Calculated properties

Compound  Space group  Case  Functional  Remark  Result
AlBPN  R3m  (11-20) surface  r2SCAN+rVV10  -  ionization potential 5.16 eV
CrVO₄-III  -  temperature: 300  Boltzmann equation in r2SCAN  -  mean width of the phonons, as a share of their frequency, at 300 K by the Boltzmann equation in r2SCAN 0.65 %; share of the lattice thermal conductivity that is tunnelling between modes at 300 K by the Boltzmann equation in r2SCAN 0.76 %
Cs₃RbPb₂Ge₂  I4̄2d, no. 122  -  r2SCAN+rVV10  -  lattice thermal conductivity in its best direction at 300 K by the Boltzmann equation in r2SCAN 0.23 W/(m K)
CaDyLuTa₂WN₆(3 1 0) slab  C222₁, no. 20  -  r2SCAN  -  surface energy 2.11 J/m²
HfTeS  P2/m, no. 10  temperature: 600  scattering in proportion to the density of states in r2SCAN with spin-orbit coupling  -  Seebeck coefficient without doping at 600 K, with scattering in proportion to the density of states 100 μV/K
orthorhombic ZnSnN₂  Pna2₁, no. 33  -  r2SCAN with the gap of HSE06, with independent particles  -  film's extinction coefficient k at 193 nm 1.02; film's refractive index n at 193 nm 2.39
Sr3C6F5  P-6m2  -  r2SCAN  -  volume 12.1 Å³ per atom
SnAs2  Pnma  temperature: 300  Boltzmann equation in the hybrid HSE06  k-mesh untested  mean lattice thermal conductivity at 300 K by the Boltzmann equation in HSE06 7.44 W/(m K); lattice thermal conductivity in its worst direction at 300 K by the Boltzmann equation in HSE06 2.26 W/(m K); ratio of the best direction's lattice thermal conductivity to the worst's at 300 K by the Boltzmann equation in HSE06 7.35
Ac4IrCSeI  Pm  -  r2SCAN  -  energy of formation -1.17 eV per atom
Cs₂Cd₂Te₃  C2/c, no. 15  -  HSE06  -  theoretical band gap 2.09 eV
In₄PH₄I₅  P2, no. 3  -  r2SCAN+rVV10  -  shear modulus 4 GPa; Young's modulus 11 GPa
CsTaW₂N₆(1 0 0) slab  I4₁/a, no. 88  -  r2SCAN  -  ionization potential 5.54 eV